Calculated properties

According to r2SCAN meta-GGA, CaPtZnGa$_{2}$ (space group Imm2) has a bulk modulus K of 81 GPa.
At the r²SCAN+U level, Cs$_{2}$V$_{5}$O$_{13}$ (space group I4mm) shows a m* of holes parallel to the (001) plane of 40 m0.
At the r2SCAN meta-GGA level, Au$_{8}$ZnAl$_{2}$ (space group P$\bar{1}$) shows a n(Au 5d) per atom summed over filled states of 9.7, a band center ε_5d − E$_{F}$ of occupied Au states of -4.92 eV, a n(Zn 3d) per atom summed over filled states of 10, a band center ε_3d − E$_{F}$ of occupied Zn states of -7.67 eV, a n(Al 3p) per atom summed over filled states of 2.6 and a band center ε_3p − E$_{F}$ of occupied Al states of -4.37 eV.
According to r²SCAN+rVV10, Sr2Pt2Sb (space group C2/c) has an average volume per atom of 24.4 Å3/atom.
At the r2SCAN meta-GGA level, Pd$_{2}$OF$_{2}$ (space group P1) shows an electron effective mass m* of 2.30 m0.
According to r²SCAN+U, CoMnCrO$_{4}$ (space group P4$_{1}$22) has a m* of holes parallel to the (001) plane of 9.4 m0 and a c-axis hole mass m$_{h}$,c of 3.2 m0.
According to r²SCAN+rVV10, C$_{7}$H$_{8}$O$_{2}$S (space group P$\bar{1}$) has an electron DOS effective mass of 5.1 m0, an effective conduction band density of states (300 K) of 2.9e+20 per cm³, a CB1–CB2 separation of 0.23 eV, a hole effective mass m$_{p}$* of 4.2 m0, a valence-band density-of-states effective mass of 5.2 m0 and an effective density of states at the valence band edge at 300 K of 2.9e+20 per cm³.
According to r2SCAN meta-GGA, KC$_{3}$O$_{5}$N$_{4}$H (space group P$\bar{1}$) has an E$_{hull}$ of 711 meV per atom, a cohesion energy of 4.53 eV/atom and a density ρ of 2.04 g/cm³.
At the r2SCAN meta-GGA level, SrYIn$_{2}$ (space group P4/mmm) shows an average Bader volume of Y of 20.1 Å³, an average Bader volume of Sr of 20.0 Å³ and an average Bader volume of In of 38.8 Å³.
At the r2SCAN meta-GGA level, Mn$_{4}$TiS$_{8}$ (space group R$\bar{3}$m) shows a Bader partial charge averaged over Mn sites of 1.33 e, a Bader partial charge averaged over Ti sites of 1.81 e and a Bader partial charge averaged over S sites of -0.89 e.
At the r2SCAN meta-GGA level, Mg$_{4}$MnPd$_{5}$ (space group P4/mmm) shows a C$_{11}$ of 179 GPa, a C$_{12}$ of 56.1 GPa, a C$_{13}$ of 95.5 GPa, a C$_{33}$ of 140 GPa, a C$_{44}$ of 72.0 GPa and a C$_{66}$ of 49.5 GPa.
According to r²SCAN+U+rVV10, KHgMn2Cl8 (space group P-1) has a NN Mn–Cl separation of 2.36 Å, a NN Hg–Cl separation of 2.58 Å and a NN K–Cl separation of 2.99 Å.
At the r²SCAN+rVV10 level, C$_{14}$H$_{14}$Mn$_{2}$NO$_{8}$P (space group P$\bar{1}$) shows a net spin moment of 0.00 μB/atom.
At the r²SCAN+rVV10 level, Ta$_{2}$NiTe$_{5}$ (space group Cmcm) shows an interband ε$_{2}$ at 3 eV of 7.7 and an interband ε$_{2}$ at 5 eV of 8.8.
According to r2SCAN meta-GGA, NiV$_{2}$Te$_{4}$ (space group C2/m) has an absolute value of the spin moment μ$_{S}$ at the Ni site (SOC included) of 0.99 Bohr magnetons and an absolute value of the spin moment μ$_{S}$ at the V site (SOC included) of 2.07 Bohr magnetons.
At the r²SCAN+U level, Na$_{3}$Cr$_{4}$F$_{12}$ (space group R$\bar{3}$) shows a depth of the other spin channel's band edge below the valence band maximum of 5.34 eV and an onset of opposite-spin states above the bottom of the conduction band of 1.42 eV.